Calculated properties

DFT-PBE gives Sc₇InN₈ (Cmmm) a calculated lowest direct bandgap of 0.262 eV.
HSEsol predicts that WMoS₃Se (P3m1) (biaxially strained by -3% in the (0001) plane) has a calculated lowest direct bandgap of 2.346 eV.